DFT results

compound, space group, case, theory, remark, result, experiment
InZnAu4Sr, -, "(100) thin film, around 7 angstroms thick, outermost gold swapped out for platinum", HISS, -, calculated energy band gap 0.0 eV, -
orthorhombic CaGeO3 perovskite, -, "(100) surface, 5.3 Å thick layer", r2SCAN+rVV10, -, electron affinity χ 2.5 eV, -
CsNiI3, P63/mmc, "(10-10) surface, 6.8 Å film", HSE06 hybrid DFT, not the ground state, average nearest-neighbor distance 2.986 Å; film thickness t from the outermost nuclear positions 4.262 Å; shortest interatomic distance d_min 2.733 Å, -
Ge6SnSe8, -, "neutral tin-on-selenium antisite defect (next to 2 Ge and 1 Sn) in a sheet, 30-site supercell", r2SCAN meta-GGA, -, electron affinity χ 4.5 eV, -
La3Pt2Zn4, C2/m, "neutral O interstitial, 27-atom cell", r2SCAN meta-GGA, -, DOS near EF (about ±0.4 eV) 0.619 states/eV per atom, -
SnAu2Mg4, R-3m, "neutral magnesium-on-gold antisite defect, vs. pure elements, 28 atoms/cell", SevenNet-l3i5 (machine-learned potential), -, E_f 1.8 eV, -
SnTaZr2Se8, Pm, -, r2SCAN+D3(BJ), -, E_form -1.1 eV/atom, -
D019 Co3Pt, P63/mmc, "(0001) surface, 4.1 Å film", HSE06 hybrid DFT, -, DOS near EF (about ±0.2 eV) 0.357 states/eV per atom; spin polarisation in the vicinity of the Fermi level -41.68 %; maximum site-projected spin moment 2.219 μB, -
Cs2PdTe2, Pbam, -, r2SCAN meta-GGA, -, E_form -1.0 eV/atom, -
Al3InAs3Sb, Pm, "beryllium-on-aluminum substitution (next to 4 As), 1-in-12 replacement", HSE06 hybrid DFT, doubtful: it includes the strain energy of another functional's geometry, substitution energy 1.5 eV, -
MgCd4SeTe4, Cm, "P substituting for Te (site 3 of 4), 1 in 12", DFT (PBEsol), -, substitution energy 1.7 eV, -
Al6CoRh2Ru3, Immm, "(001) surface, 18.8 Å thick layer", r2SCAN meta-GGA, -, workfunction 4.7 eV, -
Nb3N2, R-3c, "(10-11) surface, 8.7 Å film", TM, -, DOS near EF (about ±0.2 eV) 0.485 states/eV per atom, -
MoSc2O6, P4_2/mnm, -, DFT (PBEsol), -, E_form -2.9 eV/atom, -
In2PBi, I-42d, "(110) surface, 4.5 Å thick layer", DFT (PBEsol), -, calculated energy band gap 1.3 eV, -
Pd8Mo, I4/mmm, "(100) surface, 8.2 Å thick layer", r2SCAN meta-GGA, -, workfunction 4.9 eV, -
CuInTe2, I-42d, "Zr substituting for In, 1 in 10", HSE06 hybrid DFT, doubtful, calculated maximum gap around the Fermi energy 0.695 eV; maximum site-projected spin moment 0.637 μB, "CuInTe2 (I-42d): band gap = 0.97 eV (single crystal, 300 K, direct, n-type, In-annealed, optical absorption)"
BiMg8, I4/mmm, "(110) surface, 13.7 Å thick layer", r2SCAN+D3(BJ), -, surface energy γ 0.9 J m-2, -
Cu5Sb, -, "(010) thin film, around 8 angstroms thick, outermost antimony swapped out for bismuth", DFT (PBEsol), -, calculated energy band gap 0.0 eV, -
AuCaSr2, Pnma, -, r2SCAN+D3(BJ), -, E_form -0.4 eV/atom, -
Ru12AlGa2, I4/m, -, SOGGA, -, V/N 13 Å^3/atom, -
Cs2TeCl4Br2, I4/mmm, "(100) surface, 3.8 Å thick layer", DFT (PBEsol), -, ionization potential 6.3 eV, -
In2CuAu8, Immm, -, DFT (PBEsol), -, E_form -0.1 eV/atom, -
In6TeS2Se3, Cm, -, rVV10, -, V/N 31 Å^3/atom, -